First-principles data

zinc-blende gallium bismuthide, start: r²SCAN | G0W0's levels and their symmetry (from r2SCAN, with HSE06's spin-orbit coupling) | G0W0 class margin 1.97 eV | E_inv (G0W0, negative for inverted bands) -1.97 eV
Pt2MgGe (space group #63) | G0W0 from HSE06 with spin-orbit coupling | G0W0 class margin 0.62 eV
BeRh2Ge (space group #225), start: HSE06 | G0W0 from HSE06 with spin-orbit coupling | G0W0 class margin 1.46 eV
TaSe (space group #166) | G0W0 from HSE06 with spin-orbit coupling | G0W0 class margin 0.02 eV
ScAsTe (space group #129) | G0W0 from HSE06 with spin-orbit coupling | G0W0 class margin 0.82 eV
InHg2AgSe4 (space group #121), start: r²SCAN | G0W0's levels and their symmetry (from r2SCAN, with HSE06's spin-orbit coupling) | G0W0 class margin 0.07 eV | E_inv (G0W0, negative for inverted bands) 0.07 eV
ZnInAsSe (space group P-4m2), start: HSE06 | G0W0 from HSE06 with spin-orbit coupling | G0W0 class margin 1.16 eV | E_inv (G0W0, negative for inverted bands) 1.16 eV
TaS (space group R-3m) | G0W0 from HSE06 with spin-orbit coupling | G0W0 class margin 0.19 eV
niobium diarsenide (NbAs2) (space group #12) | G0W0 from HSE06 with spin-orbit coupling | G0W0 class margin 0.31 eV
Sc2TeS2 (space group Immm), start: r²SCAN | G0W0's levels and their symmetry (from r2SCAN, with HSE06's spin-orbit coupling) | G0W0 class margin 2.49 eV | E_inv (G0W0, negative for inverted bands) 2.49 eV